We ran RPBE on rescaled r2SCAN geometries on cleavage fracture on a (111) plane decorated with Hf_Ir substitutional defects in iridium (space group Fm-3m, No. 225) (Hf areal density 3.91 nm⁻², i.e. 1 per 4 in-plane primitive cells, uncharged cell, interlayer spacing 2.22 Å at the cut) (remark: not checked against measurements) and found that its change in rigid work of separation per Hf atom relative to the pure crystal is 0.18 eV, its ideal cleavage strength (rigid separation, estimated at the opening where the r2SCAN stress peaks) is 35.8 GPa and its relative change in peak traction compared with the pure crystal, estimated at the r2SCAN peak opening is -4.2 %.